Computed values

one Pb atom on free-standing graphene with a six-atom hole (one ring) whose 6 rim atoms are replaced by O; rev-vdW-DF2 on r2SCAN+rVV10 geometries (remark: the same calculation in r2SCAN+rVV10 missed its lab check); maximum binding energy over all sites, relative to the free atom (positive = bound) 0.92 eV; energy at the most stable site relative to an adatom on the pristine sheet -0.45 eV
aqueous-phase scission of the molybdenum–oxygen bond in MoO2(OH)-OMoO2OH (a molecular model for MoO3) by the OH⁻ ion, 3 additional explicit water molecules, 1 M etchant, hydrolysis; ωB97M-V/SMD//B3LYP-D4 (remark: this method missed its lab check; includes the metal's uptake of water; the metal may hold too few waters; forms with a further bridge, which can be much lower, were left out); electronic energy of the reactant complex relative to the isolated reactants -184.3 kJ mol⁻¹; Eel(TS) − ΣE_el(isolated reactants) for Mo–O cleavage -146.2 kJ mol⁻¹; ΔE_elec of the product complex vs. separated reactants -155.3 kJ mol⁻¹
Cu2O(100) model of the Cu native oxide, with 5.6 bridging OH sites per nm², reaction O-H* + Ta(NMe2)5 → O-Ta(NMe2)4* + HNMe2 (Ta(NMe2)5 = pentakis(dimethylamido)tantalum), in-plane cell area 1.43 nm², pressure of the gas 10 Pa; transition-state theory on rev-vdW-DF2//r2SCAN+rVV10 (remark: not checked against measurements); Arrhenius activation energy for desorption of the gaseous product at 250 °C 0.62 eV; common logarithm of k_des in s⁻¹ for the volatile product at 250 °C 12.9
the third transition state in the aqueous cleavage of the Si-O bond of Si(OH)3-OHf(OH)3 (a cluster model of a silicate of Hf) by water (helped by H3PO4), 3 further explicit waters, etchant at 1 mol/L, associative path; at this point: Si-O breaks; B3LYP-D4/C-PCM; distance between the central Si and the leaving O 2.309 Å; imaginary frequency magnitude 152 cm-1
electron-induced heterolysis AlCl(OH) → AlCl⁺ + OH⁻ in the gas phase; B2GP-PLYP-D3(BJ)//ωB97X-D3(BJ) (remark: not checked against measurements); 0 K thermochemical limit for the reaction 10.82 eV
Ir(111) with a quarter monolayer of O adsorbed at fcc hollows in a (2×2) pattern, C atom (in C10H28N5Ta; bonded to 3 H and N; one of 9 alike) of reacted Ta(NMe2)5 (split into C10H28N5Ta (on Ir and O) and 2 × H (on Ir)), 0.98 nm⁻² coverage; r2SCAN ΔSCF on r2SCAN+rVV10 geometries (remark: not checked against measurements; other products may be lower); C 1s BE shift (adsorbate-free surface WF added, ref. C bonded to 3 H and N in PDMAT gas) 0.68 eV; initial-state part of the C 1s shift (relative to C bonded to 3 H and N in gaseous Ta(NMe2)5, after adding the adsorbate-free surface's work function) 1.91 eV; final-state (screening) part of the C 1s shift (relative to C bonded to 3 H and N in gaseous Ta(NMe2)5, after adding the adsorbate-free surface's work function) -1.23 eV
alpha-gallium nitride, Ir on the Ga site, overall spin moment 0 μB when the defect charge is +2, 1 μB when it is +1; DD-r2SCAN (remark: such values missed their lab check); vertical PL energy, conduction band electron captured by the defect at q = +2 1.50 eV; E_abs for electron photoemission to the conduction band from q = +1 (vertical) 2.80 eV; vertical PL energy, valence band hole captured by the defect at q = +1 0.89 eV; vertical hole photoionization energy of the defect in charge state +2 2.19 eV
Rh(PF3)4 adsorbed on Si-terminated MnP-type RhSi(011) (axes b < a < c); RPBE//rev-vdW-DF2 (remark: the same calculation in rev-vdW-DF2 missed its lab check; some starts fell apart, so it may be short-lived); reaction energy to form it from solid rhodium and gaseous HF, PH3 and H2 -4.67 eV